First-principles data

Formula; Space group; System; Functional; Remark; Result
cubic Bi4 Cu3 La3; I-43d; As incorporated on the Bi sublattice (As_Bi), substituted fraction x = 1/16; PBEsol; -; substitution energy -0.3 eV
Sc2CuS; -; (110) film, about 10 Å thick (on the ordered crystal's own axes), with Al for the outermost Sc; HSE06; -; work function 3.8 eV
Zr2MoCu; -; (110) film, about 7 Å thick, with Au for the outermost Cu; LDA; -; density of states within about 0.2 eV of the Fermi level 1.064 states/eV per atom
hexagonal Ga1 Mg1 Zn1; P-6m2; -; r2SCAN; -; density of states within about 0.4 eV of the Fermi level 0.275 states/eV per atom
Cu1 La3 O6; -; film with its surfaces parallel to the (110) planes, ca. 10 Å thick, in the ordered crystal's own setting, outermost O sites occupied by Se; LDA; -; ionization energy 5.7 eV
triclinic Fe4 Ni7 Pd1; P-1; -; PET-OMat-S (machine-learned potential); -; bulk modulus 169 GPa
monoclinic Hf1 In2 Se3; P21/m; freestanding sheet, 2L; N12; -; calculated band gap 0.3 eV
orthorhombic Ag2 Co1 F7 Sc1; Imma; Cl incorporated on the F sublattice (Cl_F) (next to 1 Sc), substituted fraction x = 1/28; r2SCAN; not the ground state; "net spin moment of the cell 12 μB; largest spin moment on one atom 2.693 μB"
rhombohedral As4 Ga4 S1 Zn1; R3m; (11-20) slab, 7.9 Å thick layer; PBEsol; -; surface energy 0.6 J/m²
monoclinic Cl5 Cs2 Tl3; C2/m; (100) slab, 13.3 Å thick layer; HISS; -; ionization energy 6.1 eV
rhombohedral Al2 Ca1 Pt1; R3m; Cd incorporated on the Ca sublattice (Cd_Ca), substituted fraction x = 1/8; HSE06; doubtful; density of states within about 0.4 eV of the Fermi level 0.299 states/eV per atom
corundum-type vanadium sesquioxide; R-3c; Pb incorporated on the vanadium sublattice (Pb_V), substituted fraction x = 1/16; PBEsol; doubtful; substitution energy 5.3 eV